First-principles data

We ran DFT (PBEsol) on CoAl$_2$ [P-3m1] (remark: without LO-TO splitting) and found that its ω$_{max}$(Γ) is 351 cm⁻¹.